First-principles data

Cs2Zn5(HPO4)6·4H2O (space group P-1) by r2SCAN+rVV10 shifted to the HSE06 gap → n(0) 1.55, ε_inf 2.39, n(589 nm) 1.56, birefringence in the long-wavelength limit 0.023, optical anisotropy Δn (589 nm) 0.023, V_d 79
RhLa3O6 (space group #148) by r2SCAN → ∂E_g/∂p -40.2 meV/GPa, calculated dE_g/d ln V 4.82 eV, calculated slope of the minimum direct gap vs. ln(V/V_0) 4.97 eV, K 120 GPa
TiMn2Na2Te6 (space group #12) by r2SCAN+rVV10 → absolute local spin moment on Mn including SOC 4.09 μ_B, absolute local spin moment on Ti including SOC 0.33 μ_B, net spin magnetic moment including spin–orbit interaction 8.16 μB per formula unit
NpBiCeN2 (space group #107) by r2SCAN → interband ε_2 at 3 eV 9.4, interband ε_2 at 5 eV 7.2
Ga5Ba6N (space group #167) by r2SCAN → barium 5p occupation number per atom 5.9, normalized first moment of the occupied Ba 5p projected density of states about E_F -14.11 eV, gallium 4s occupation number per atom 1.3, normalized first moment of the occupied Ga 4s projected density of states about E_F -5.61 eV, gallium 4p occupation number per atom 2.6, normalized first moment of the occupied Ga 4p projected density of states about E_F -1.82 eV
Sc3PdAg3O8 (space group #12) by r2SCAN → elastic tensor component C46 -0.5 GPa
quadruple perovskite Mn7BiO12 (space group #12) by r2SCAN+U → partial DOS of Bi 6s states at E_F per eV and Bi atom 0.001, partial DOS of Bi 6p states at E_F per eV and Bi atom 0.006, partial DOS of Mn 3d states at E_F per eV and Mn atom 0.20, partial DOS of O 2p states at E_F per eV and O atom 0.091
PuCsF4 (space group #62) by r2SCAN+U → magnetic polarization J 0.55 T